[DFT-PBE] TbCrO3 [Pnma]: E_form = -2.79 eV/atom
[r2SCAN+U] Li3Co2(PO4)(P2O7) [P1]: E_form = -2.31 eV/atom
[DFT-r2SCAN] TcZr4B2As [No. 140]: E_form = -0.90 eV/atom
[DFT-r2SCAN] Mo2MgO7 [No. 148]: E_form = -2.31 eV/atom